Computed values

HISS run on molecule of O2 occupying an interstice of a low-density amorphous InGaZnO4 network (mass density 4.75 g/cm³), sites beside voids, averaged (remark: a learned potential made the glass; not checked against measurements, and a related check on crystals missed) finished: E_CBM - E(0/−2) = 0.60 eV, E_CBM - E(0/−1) = 0.91 eV, E_CBM - E(−1/−2) = 0.28 eV
HSE06 run on O vacancy in amorphous In2O3 (in cells of 150 atoms), first shell of O site = 3 In, mean, n = 7 sites (remark: a learned potential made the glass; not checked against measurements; the RPA puts such levels lower in energy; leaves out sites that trap nothing; some of its traps are shallow in r2SCAN, and may ionise in a larger cell) finished: E_CBM - E(+2/0) = -0.84 eV, (+2/0) level depth below E_C, both charge states fixed at one site = -0.72 eV
HISS run on F on O's site in amorphous Ga-Zn oxide (Ga:Zn = 2:1), mean over sites (remark: a learned potential made the glass; not checked against measurements) finished: E_CBM - E(+1/−1) = 0.01 eV
HISS run on F_O in amorphous In-Ga-Zn-O (In:Ga:Zn = 1:3:2), oxygen site, original nearest neighbors: Ga 1.89 Å, Zn 1.99 Å, Zn 1.99 Å, Zn 2.00 Å (remark: a learned potential made the glass; not checked against measurements; one site in one model; one of its charges may have a lower form; the ion has left its site, so it's more like an interstitial near a neutral vacancy; includes a lasting rearrangement of the glass) finished: E_CBM - E(+1/−1) = -0.45 eV